r2SCAN+D3(BJ) predicts that Zr2TiSn2Se10 (space group P3m1) has a mean atomic volume of 25.1 Å³/atom.
HSE06 gives scheelite SrWO4 (space group I41/a) (-3% uniaxial strain along [110]) a mean atomic volume of 14.7 Å³/atom.
LDA (VWN) gives HfZr4N5 (space group I4/mmm) (+1.5% biaxial strain in the (110) plane) an average DOS within approximately ±0.2 eV of the Fermi level of 0.335 states/eV per atom.
r2SCAN+SOC gives rhombohedral Ag2 Al1 Hg1 Sc4 (space group R$\bar{3}$m, #166) a mean atomic volume of 20.2 Å³/atom.